Computed values

crystal	system	theory	remark	energy of molecular adsorption, with negative values meaning bound [eV]
amorphous Si3N4 with 4.3 NH2 and 4.3 NH per nm²	Mo(CO)6 adsorbed on a full inhibitor layer of methanesulfonic acid (bound by MeSO3H + NH2* → CH3SO3* + NH3; 3.4 per nm²), less one molecule per cell,, 1.16 nm² cell	optB88-vdW//r2SCAN+rVV10	not checked against measurements; one patch of a glass that a learned potential made; the slab has a lower form	-0.86
clean (110) surface of molybdenum	H2O adsorbed on a full inhibitor layer of trimethoxy(propyl)silane (bound by Si(nPr)(OMe)3 → SiC5H13O2* + CH2O* + ½ H2; 2.0 per nm²), slab cell with a surface area of 1.54 nm²	RPBE//r2SCAN+rVV10	r2SCAN+rVV10 missed its lab check on layers' densities and losses	0.41
bare Si<sub>0.5</sub>Ge<sub>0.5</sub>(100) in the p(2×2) buckled-dimer reconstruction	SiH2Cl2 adsorbed, slab cell with a surface area of 1.22 nm²	r2SCAN+rVV10	not checked against measurements; a lower, reacted state exists; one random arrangement of the alloy	-0.46
clean (110) surface of tungsten	HfI4 adsorbed on a full inhibitor layer of trimethoxy(propyl)silane (bound by Si(nPr)(OMe)3 → SiC5H13O2* + CH2O* + ½ H2; 2.0 per nm²), less one molecule per cell,, slab cell with a surface area of 1.48 nm²	optB88-vdW//r2SCAN+rVV10	not checked against measurements; its electronic state is in doubt; the reference layer relaxed to a lower form	-3.97
bare TiN(100)	H2 adsorbed on a full inhibitor layer of 3-hexyne (bound by hexyne → C6H9* + ½ H2; 2.8 per nm²), 1.78 nm² cell	optB88-vdW//r2SCAN+rVV10	r2SCAN+rVV10 missed its lab check on layers' densities and losses	-0.16
amorphous SiO<sub>2</sub> with 4.1 OH per 100 Å² of surface	MoCl5 adsorbed on a full inhibitor layer of tris(dimethylamino)(methyl)silane (bound by SiMe(NMe2)3 + H* → SiC5H15N2* + C2H7N; 1.4 per nm²), slab cell with a surface area of 1.45 nm²	rev-vdW-DF2//r2SCAN+rVV10	not checked against measurements; one patch of a glass that a learned potential made; the adsorbed precursor is ionized, so this holds only at about one per cell; the slab has a lower form	-0.71
amorphous HfO<sub>2</sub> with 6.7 OH per 100 Å² of surface	bis(cyclopentadienyl)dimethylhafnium adsorbed on a full inhibitor layer of acetic acid (bound by AcOH + OH* → C2H3O2* + H2O; 6.7 per nm²), less one molecule per cell,, slab cell with a surface area of 1.19 nm²	HSE06-D3(BJ)//r2SCAN+rVV10	not checked against measurements; one patch of a glass that a learned potential made	-0.77
clean (0001) surface of ruthenium	methoxo(methyl)bis(methylcyclopentadienyl)hafnium adsorbed on a full inhibitor layer of acetic acid (bound by AcOH → C2H3O2* + ½ H2; 7.6 per nm²), less one molecule per cell,, slab cell with a surface area of 1.57 nm²	optB88-vdW//r2SCAN+rVV10	not checked against measurements	-0.82
clean (111) surface of copper	HfCl4 adsorbed on a full inhibitor layer of acetic acid (bound by AcOH → C2H3O2* + ½ H2; 6.7 per nm²), less one molecule per cell,, slab cell with a surface area of 1.48 nm²	rev-vdW-DF2//r2SCAN+rVV10	not checked against measurements; the inhibitors move aside, over an unknown barrier	-1.82
clean (001) surface of C54-type TiSi<sub>2</sub>	tetrakis(dimethylamido)hafnium adsorbed on a full inhibitor layer of butanethiol (bound by BuSH → C4H9S* + H*; 5.1 per nm²), slab cell with a surface area of 1.57 nm²	r2SCAN+rVV10	not checked against measurements; the slab has a lower form	-0.59
amorphous Al<sub>2</sub>O<sub>3</sub> with 7.2 OH per 100 Å² of surface	trimethylgallium adsorbed on a full inhibitor layer of aniline (bound by aniline + OH* → C6H6N* + H2O; 4.5 per nm²), less one molecule per cell,, slab cell with a surface area of 1.11 nm²	optB88-vdW//r2SCAN+rVV10	not checked against measurements; one patch of a glass that a learned potential made; the slab has a lower form	-1.02
amorphous TiO<sub>2</sub> with 4.1 OH per 100 Å² of surface	tricarbonyl(trimethylenemethane)ruthenium adsorbed on a full inhibitor layer of acetylacetone (enol) (bound by Hacac + OH* → C5H7O2* + H2O; 2.0 per nm²), slab cell with a surface area of 1.46 nm²	HSE06-D3(BJ)//r2SCAN+rVV10	not checked against measurements; one patch of a glass that a learned potential made	-0.93